formula, case, functional, remark, segregation energy from an interstitial site in bulk NiSi2 (negative if bound) (most stable site) [eV]
interstitial C atom at the Σ5 (210)[001] symmetric tilt boundary of fluorite-structured NiSi₂, one solute atom per 1.30 nm², DFT-PBEsol, not checked against measurements, -2.58